{"formula": "Gd-doped layered hexagonal Al₀.₈₃Sc₀.₁₇N (8.33% of cation sites, layers held flat)", "case": "no applied stress, one SQS realization with cell contents Al₃₆Sc₈Gd₄N₄₈", "xc": "DFT (LDA)", "remark": "not checked against measurements", "energy difference from the wurtzite phase, E − E_wurtzite [meV per formula unit]": 124.5}
{"formula": "B-doped layered hexagonal Al₀.₇₅Sc₀.₂₅N (4.17% of cation sites, layers held flat)", "case": "no applied stress, one SQS realization with cell contents Al₃₄Sc₁₂B₂N₄₈", "xc": "r2SCAN+rVV10", "mean Al charge state from Bader partitioning, positive for electron loss [e]": 2.51, "mean Sc charge state from Bader partitioning, positive for electron loss [e]": 1.88, "mean B charge state from Bader partitioning, positive for electron loss [e]": 2.23, "mean N charge state from Bader partitioning, positive for electron loss [e]": -2.34}
{"formula": "first transition state of the Si-N bond-breaking wet-etch reaction of SiF₃-NHSi(OH)₃ (SiN_x cluster model) with aqueous HF₂⁻", "case": "3 further explicit waters, etchant at 1 mol/L, associative path; at this point: Si-F forms and H transfer", "xc": "B3LYP-D4/C-PCM", "remark": "the vibrations don't confirm a saddle", "Si–N distance to the leaving group [Å]": 1.662, "abs(ν_imag) [cm-1]": 24, "forming Si–F bond distance [Å]": 3.391, "attack angle relative to the bond to the leaving group [deg]": 56}
{"formula": "dissociative electron attachment to gas-phase PtF₄ yielding PtF₃⁻ + F", "xc": "ωB97M-V//ωB97X-D3(BJ)", "remark": "not checked against measurements", "thermochemical onset at 0 K [eV]": -1.00}
{"formula": "amorphous Al2O3 with 7.2 OH per nm²", "case": "O atom (bonded to C, and to Al of the surface) of intact adsorbed benzaldehyde, coverage 0.90 per nm²", "xc": "PBEsol ΔSCF on r2SCAN+rVV10 geometries", "remark": "not checked against measurements; one small patch, and a learned potential made the glass; the surface is metastable, as it has a lower form; less sure, as electrons probably drifted into a level that the hole pulls down", "core-level O 1s binding-energy shift (relative to O bonded to C in gaseous benzaldehyde) [eV]": 0.43}
{"formula": "electron-induced dipolar dissociation of gaseous MgBr(NH₂) into MgBr⁺ and NH₂⁻", "xc": "B2GP-PLYP-D3(BJ)//ωB97X-D3(BJ)", "remark": "not checked against measurements", "thermochemical onset at 0 K [eV]": 10.46}
{"formula": "bare tungsten(110)", "case": "reaction [C5H4N]* + Mo(CO)6 → [C5H4N]Mo(CO)5* + CO at a full inhibitor layer of pyridine (bound by pyridine → C5H4N* + ½ H2; 4.7 per nm²), 1.48 nm² periodic slab, gas held at 10 Pa", "xc": "transition-state theory on optB88-vdW//r2SCAN+rVV10", "remark": "not checked against measurements; a higher saddle may lie on the way; with estimated vibrations", "kB T² d ln k/dT for the reaction from the adsorbed state at 250 °C [eV]": 3.14, "base-10 logarithm of the unimolecular rate constant from the adsorbed state in s⁻¹ at 250 °C": -20.3, "log10 of the backward rate constant (s⁻¹) at 250 °C": 4.3, "decadic logarithm of the reaction probability per incident molecule at 250 °C": -32.6}
{"formula": "α-quartz silica", "sg": "P3₂21", "case": "S_O center, charge +1, spin 1/2, about C1 symmetry, nucleus: O with 2 Si at 1.62 Å, 3.11 Å from the atom with the most spin", "xc": "hybrid DFT (HSE06)", "isotropic part of the ¹⁷O hyperfine tensor [MHz]": -9.13, "¹⁷O anisotropic hfi parameter (A∥ − a)/2 [MHz]": -3.38, "CQ(¹⁷O) [MHz]": -5.31, "η_EFG": 0.31, "Voronoi spin population of the atom [electrons]": 0.022, "Ns↑ − Ns↓ in the atom's PAW sphere [electrons]": 0.001}